{"compound": "Zr2HfSiO8", "space_group": "Amm2, No. 38", "system": "at the lattice parameters of HfZr2GeO8", "method": "DFT-r2SCAN", "mean NN distance [Å]": 1.931, "avg. NN distance at the Si site (4 neighbors) [Å]": 1.829}
{"compound": "YSc2In2N5 (yttrium scandium indium nitride)", "space_group": "R-3m, No. 166", "method": "DFT-PBEsol", "E_f [eV atom⁻¹]": -1.09}
{"compound": "Pb2ScNbO6", "space_group": "Amm2", "system": "+0.5% uniaxial strain along [100]", "method": "DFT-PBEsol", "longest Nb bond length in the first coordination shell [Å]": 1.958, "mean transverse normal strain [%]": -0.162}
{"compound": "MnFeGe2 (manganese iron germanide)", "space_group": "P2_1, No. 4", "system": "+0.8% axial strain in the [100] direction", "method": "DFT-PBE", "total magnetic moment per atom [μ_B/atom]": 0.79}